Crystal & Symmetry & System & Functional & Remark & Result \\
\hline
monoclinic Ba$_2$GeSe$_4$ & P2$_1$/m & P$_{Se}$ (site 2 of 3), 1 of 16 replaced & B1WC & - & computed widest gap near the Fermi level 1.578 eV; computed gap between filled and empty levels 1.578 eV; net spin moment of the cell 1 μB; largest spin moment on one atom 0.317 μB \\
tetragonal Mo$_3$Ni$_2$Ru$_3$ & P4mm & - & HSE & - & computed band gap 0.00 eV \\
Ta2Fe3Ga & P63/mmc & (10-10) surface, 4.2 Å film & HSE & doubtful: it includes the strain energy of another functional's geometry & surface energy 2.53 J/m² \\
rhombohedral La$_2$MgO$_6$V & R$\bar{3}$ & neutral antisite vanadium on the La sublattice, 30-atom simulation cell, with respect to the elemental phases & GGA-PBEsol & - & defect formation energy 4.78 eV \\
hexagonal Pt$_2$Sn$_3$ & P6$_3$/mmc & - & r2SCAN+SOC & - & density of states within about 0.4 eV of the Fermi level 0.309 states/eV per atom \\
Ga2BN3 & Imm2 & (100) surface, 4.4 Å film & GGA-PBEsol & - & electron affinity 4.27 eV \\
monoclinic In$_3$Mg$_2$Pd$_2$ & C2/m & - & optB88-vdW & - & density of states within about 0.2 eV of the Fermi level 0.278 states/eV per atom \\
monoclinic ordered Sc$_{0.875}$Al$_{0.125}$N & P2/m & O$_{N}$ (site 3 of 4), 1 of 16 replaced & vdW-DF2 & doubtful: it includes the strain energy of another functional's geometry & substitution energy -3.39 eV \\
triclinic Cu$_2$P$_3$Y$_2$ & P$\bar{1}$ & Va$_{P}^{×}$ (4-fold site), 28-atom host supercell & HISS & - & density of states within about 0.4 eV of the Fermi level 0.117 states/eV per atom \\
monoclinic AgRhSr$_4$(001) surface & C2/c & film thickness 11.5 Å & r2SCAN+D3(BJ)-ATM & - & surface energy 0.61 J/m² \\
monoclinic Pb$_4$S$_4$SeSn & C2/m & Va$_{S}^{×}$ (next to 6 Pb), 30-atom simulation cell, with respect to the elemental phases & HSE & doubtful: it includes the strain energy of another functional's geometry & defect formation energy 2.14 eV \\
monoclinic Ni$_3$P$_4$PdTi$_2$Zr & Pm & - & SevenNet-l3i5 (machine-learned potential) & - & bulk modulus 151 GPa \\
tetragonal Ca$_2$Ge$_4$Ir$_3$Pd & P$\bar{4}$m2 & Ge$_{i}^{×}$, 30-atom simulation cell, with respect to the elemental phases & r²SCAN & - & defect formation energy 2.20 eV \\
tetragonal HfO$_6$Pb$_2$Ru(100) surface & I4/m & film thickness 11.3 Å & HSE & - & net moment 0.20 μB per atom \\
tetragonal AlRh$_3$(100) surface & I4/mmm & film thickness 3.8 Å & GGA-PBEsol & - & work function 4.96 eV \\
hexagonal ordered TaAs$_{0.4}$P$_{0.6}$ & P$\bar{6}$m2 & Ge$_{As}$, 1 of 6 replaced & rev-vdW-DF2 & doubtful: it includes the strain energy of another functional's geometry & substitution energy 1.21 eV \\
MgAl2SnO6 & R3 & - & r²SCAN & doubtful & hole mass (harmonic mean over directions) 1.808 m_e \\
orthorhombic GeLa$_2$SiZn$_6$ & Amm2 & - & r²SCAN & - & computed band gap 0.00 eV \\
tetragonal GaNi$_2$Si(110) surface & P4/mmm & film thickness 5.9 Å & r²SCAN & - & work function 4.87 eV \\
rhombohedral BeP$_2$Rb$_4$ & R$\bar{3}$m & - & GGA-PBEsol & - & energy of formation -0.34 eV per atom \\
tetragonal CaNi$_4$Si$_6$(001) surface & I$\bar{4}$2m & film thickness 4.2 Å & GGA-PBEsol & doubtful & density of states within about 0.2 eV of the Fermi level 0.435 states/eV per atom \\
orthorhombic As$_2$Sc$_3$Se(100) surface & Immm & film thickness 7.6 Å & optB88-vdW & - & work function 3.63 eV \\
trigonal NTaW(10$\bar{1}$0) surface & P31m & film thickness 9.0 Å & HSE & - & computed band gap 0.00 eV \\
monoclinic Al$_3$GaIn$_3$N$_7$ & Cm & - & HSE & - & lattice constant a 14.36 Å; lattice constant b 3.275 Å; lattice constant c 8.023 Å; density 5.618 g/cm³; mean distance to the nearest neighbour 1.949 Å; β of the conventional cell 111.6 ° \\